First-principles data

| Crystal | Space group | Case | Method | Remark | Result |
|---|---|---|---|---|---|
| Mn3Nb2Sc | P4/mmm, #123 | at 4 GPa | GGA-PBEsol | - | density of states within about 0.2 eV of the Fermi level 0.920 states/eV per atom; spin polarisation near the Fermi level -39.92 %; largest spin moment on one atom 0.529 μB |
| Ga2Cu2TiMg | P-3m1, #164 | on the lattice of MgScCu2Ga2 | r2SCAN+D3(BJ)-ATM+SOC | - | density of states within about 0.2 eV of the Fermi level 0.325 states/eV per atom |
| NbMo2Si2 | P4/mbm, #127 | - | HSE | - | density of states within about 0.2 eV of the Fermi level 0.527 states/eV per atom |
| Ga3CuBa | I4mm, #107 | on the lattice of BaCuSn3 | LDA | - | density of states within about 0.2 eV of the Fermi level 0.561 states/eV per atom |
| HfTi2IrAu2Al3 | Amm2 | - | optB88-vdW | - | density of states within about 0.2 eV of the Fermi level 0.668 states/eV per atom |
| AgLuO | P4/nmm, #129 | - | LDA | - | density of states within about 0.2 eV of the Fermi level 0.175 states/eV per atom |
| AlW2C | P63/mmc, #194 | - | r²SCAN | - | density of states within about 0.2 eV of the Fermi level 0.599 states/eV per atom |
| Fe2AlSi | P4/mmm | -2.4% biaxial strain in the (100) plane | GW (G₀W₀@PBEsol) | - | density of states within about 0.2 eV of the Fermi level 0.818 states/eV per atom; mean Fermi velocity 3.032 10⁵ m/s |
| 1T-PdSe2 | - | +0.75% shear strain between [0001] and [1-100] | HSE | - | density of states within about 0.2 eV of the Fermi level 0.293 states/eV per atom; mean Fermi velocity 4.922 10⁵ m/s; energy relative to the unstrained cell 0.027 meV/atom; shear stress 0.147 GPa |
| Sc3Ir2Zn | P4/mmm | - | HISS | doubtful | density of states within about 0.2 eV of the Fermi level 0.147 states/eV per atom |
| L21 AlNi2V | - | - | r2SCAN+SOC | - | density of states within about 0.2 eV of the Fermi level 0.819 states/eV per atom |
| TaZrSeTe3 | P3m1, #156 | - | r2SCAN+SOC | - | density of states within about 0.2 eV of the Fermi level 0.485 states/eV per atom |
| GaAu | I41/amd, #141 | - | MS2 | - | density of states within about 0.2 eV of the Fermi level 0.416 states/eV per atom; mean Fermi velocity 7.837 10⁵ m/s |
| CuAgHf4 | P4/mmm, #123 | - | TM | - | density of states within about 0.2 eV of the Fermi level 0.504 states/eV per atom |
| GaTi3B4 | Pmmm, #47 | - | r²SCAN | - | density of states within about 0.2 eV of the Fermi level 0.320 states/eV per atom |
| SrAu2Sn2 | I4/mmm | on the lattice of SrAu2Al2 | optPBE-vdW | - | density of states within about 0.2 eV of the Fermi level 0.385 states/eV per atom |